Simulation summary

crystal  case  functional  remark  result
hydroxylated α-cristobalite SiO₂(101) (single silanols, 4.9 OH/nm²)  reaction O-Si(NMe2)3* + NH3 → O-Si(NH2)(NMe2)2* + HNMe2 (co-reactant's ligand exchange; following O-H* + Si(NMe2)4 → O-Si(NMe2)3* + HNMe2; the grafted Si is bonded to one O of the surface), simulation cell of area 1.63 nm²  HSE06-D3(BJ)//r2SCAN+rVV10  -  calculated E_gap (thin slab, incl. surface states, before reaction) 5.31 eV; highest occupied orbital energy E_HOMO of the unreacted slab (vacuum level at zero) -6.05 eV; vacuum-referenced LUMO level of the slab prior to the reaction -0.75 eV; calculated HOMO–LUMO gap of the thin slab at the TS (including surface states) 4.61 eV; calculated energy gap of the reacted thin slab including surface states once any gaseous product has left 5.20 eV; post-reaction HOMO level of the slab relative to E_vac (any gaseous by-product removed) -6.02 eV
Ge(110):H (1 H per top Ge)  etch step (*Ge)(*GeH)2GeH + HF(g) + H2O(g) → (*GeH)2GeHF + *GeH + H2O(g) (HF breaking the Ge-Ge back bond, with H2O as the proton's relay), in-plane cell area of 1.36 nm²  HSE06-D3(BJ)//r2SCAN+rVV10  its k-points omit Γ, so the gap may be too wide  calculated electronic gap of the starting thin slab model, counting surface states 2.47 eV; slab valence band maximum (VBM) including surface states, relative to vacuum, before reaction -5.15 eV; E_LUMO − E_vac of the slab before reaction -2.68 eV; calculated thin-slab E_gap incl. surface states after reaction and desorption of any volatile product 2.48 eV; E_HOMO of the reacted slab (E_vac = 0, any gas product removed) -5.30 eV; lowest unoccupied energy level of the slab relative to vacuum after the reaction step and removal of any gaseous product -2.82 eV